First-principles data

Compound, Functional, Remark, Clamped-ion inverse interface capacitance [m²/F], Clamped-ion EOT penalty [Å]
BaF2 (111)/Mo2N (100) interface, r2SCAN+rVV10, an idealized interface; this method failed its lab check, -0.8, -0.3
"Fm-3m HfO2(110), distorted by relaxation, on Fm-3m Au(110)", r2SCAN+rVV10, an idealized interface; this method failed its lab check, 1.7, 0.6
tetragonal ZrO2 (100) (distorted by relaxation)/RuO2 (100) interface, r2SCAN+rVV10, an idealized interface; this method failed its lab check, 3.1, 1.1
SrF2 (111)/Ir (111) interface, r2SCAN+rVV10, an idealized interface; this method failed its lab check, 1.3, 0.4
"Fd-3m C(110) on P42/mnm RuO2(100), which rearranged", r2SCAN+rVV10, an idealized interface; this method failed its lab check, -3.9, -1.3
"YScO3 (001)/hexagonal Co (10-11) interface, which rearranged", r2SCAN+rVV10, an idealized interface; this method failed its lab check, -0.4, -0.1
monoclinic HfZrO4 (10-2)/Pt (111) interface, r2SCAN+rVV10, an idealized interface; this method failed its lab check, 1.0, 0.3
Ta2O5 (100)/Pt (111) interface, r2SCAN+rVV10, an idealized interface; this method failed its lab check, -0.9, -0.3
tetragonal ZrO2 (001)/SrRuO3 (101) interface, r2SCAN+rVV10, an idealized interface; this method failed its lab check, 1.4, 0.5
ScAlN2 (010)/NiSi (001) interface, r2SCAN+rVV10, carriers leaked into the film; an idealized interface; this method failed its lab check, -0.2, -0.1
Pmc21 AlGaN2(010) on I4/mmm WSi2(001), r2SCAN+rVV10, an idealized interface; this method failed its lab check, 0.7, 0.2
ScAlN2 (110)/FeCo (110) interface, r2SCAN+rVV10, an idealized interface; this method failed its lab check, -1.1, -0.4
Si2N2O (010)/Nb (100) interface, r2SCAN+rVV10, an idealized interface; this method failed its lab check, -1.4, -0.5
HfSiO4 (101)/MoS2 monolayer interface, r2SCAN+rVV10, an idealized interface; this method failed its lab check, 7.5, 2.6
rhombohedral Al2O3 (0001)/RuAl (111) interface, r2SCAN+rVV10, an idealized interface; this method failed its lab check, -1.0, -0.4
tetragonal ZrO2 (101)/SnS2 monolayer interface, r2SCAN+rVV10, an idealized interface; this method failed its lab check, 5.1, 1.8
"epitaxial BaO/Si (100) interface, with 4 added O atoms", r2SCAN+rVV10, an idealized interface; not checked against measurements, 8.1, 2.8
orthorhombic SrZrO3 (001)/WSe2 monolayer interface, r2SCAN+rVV10, an idealized interface; this method failed its lab check, 8.5, 2.9
Nb2O5 (100)/Pt (111) interface, r2SCAN+rVV10, an idealized interface; this method failed its lab check, -1.9, -0.7
I-42m Zr3GeO8(001) on Fm-3m Cu(100), r2SCAN+rVV10, an idealized interface; this method failed its lab check, -0.5, -0.2
BeO (11-20)/Mo (100) interface, r2SCAN+rVV10, an idealized interface; this method failed its lab check, -0.4, -0.2
"P42/nmc HfO2(001), distorted by relaxation, on P42/mnm MoO2(001)", r2SCAN+rVV10, an idealized interface; this method failed its lab check, 4.2, 1.5
Pm-3m BaZrO3(100) on Fm-3m VN(100), r2SCAN+rVV10, carriers leaked into the film; an idealized interface; this method failed its lab check, -0.5, -0.2
LaOF (100)/NiAl (110) interface, r2SCAN+rVV10, an idealized interface; this method failed its lab check, 0.9, 0.3
BeO (10-10)/Pd (100) interface, r2SCAN+rVV10, an idealized interface; this method failed its lab check, -0.7, -0.2
rhombohedral Ga2O3 (0001)/graphene interface, r2SCAN+rVV10, an idealized interface; this method failed its lab check, 7.6, 2.6
BaZrO3 (100) (distorted by relaxation)/Pt (100) interface, r2SCAN+rVV10, an idealized interface; this method failed its lab check, -1.3, -0.4
R-3c Al2O3(0001) on Fm-3m Rh(111), r2SCAN+rVV10, an idealized interface; this method failed its lab check, -1.6, -0.6
monoclinic HfZrO4 (001)/Ta (100) interface, r2SCAN+rVV10, an idealized interface; this method failed its lab check, -2.0, -0.7
Fm-3m SrF2(111) on P-6m2 WC(10-10), r2SCAN+rVV10, an idealized interface; this method failed its lab check, 2.5, 0.9
Ta2O5 (100)/Rh (111) interface, r2SCAN+rVV10, an idealized interface; this method failed its lab check, -1.9, -0.6
CaF2 (111)/WSe2 monolayer interface, r2SCAN+rVV10, an idealized interface; this method failed its lab check, 11.4, 4.0